DFT results

monoclinic BaSrLaTaO₆ (Cm), +3% uniaxial strain along [001]
functional: HSE
longest distance from La to its first shell of neighbours: 2.424 Å
mean transverse strain: -0.935 %

orthorhombic LaZn₄Ga₂ (Cmmm), at 20 GPa
functional: r²SCAN
longest distance from La to its first shell of neighbours: 3.267 Å
change in volume: -15.46 %

double perovskite LiLa₂RuO₆, +2.4% biaxial strain in the (001) plane
functional: r²SCAN
longest distance from La to its first shell of neighbours: 2.717 Å
strain normal to the (001) plane: -1.728 %

LaFeO3 (Imma), +1.6% biaxial strain in the (001) plane
functional: r²SCAN
longest distance from La to its first shell of neighbours: 3.188 Å
strain normal to the (001) plane: -1.082 %